Computed values

At the PBEsol level, MgHg₂S₃ in P3m1 shows a heat of formation of -0.6 eV/atom.
According to r2SCAN, MgIn2GeN4 in I-42m (-1.5% biaxial strain in the (100) plane, other dimensions held) has an E_strain of 6.428 meV/atom and a mean in-plane normal stress in the tension-positive convention of -5.210 GPa.